Measurements on Co (phase not stated) find an ordered moment of 1.71 μB (for Co, net of 3d and 4s parts, neutron diffraction). At the GGA-PBE level, Co in Fd-3m shows a near-Fermi-level density of states (DOS, window half-width ≈ 0.2 eV) of 1.157 states/eV per atom, a spin polarization near EF of -74.82 % and a largest local spin magnetic moment μ_spin of 1.811 μ_B.

According to AM05, Ni2In3(0001) surface in P-3m1 (15.7 Å thin film) has a near-Fermi-level density of states (DOS, window half-width ≈ 0.2 eV) of 0.344 states/eV per atom.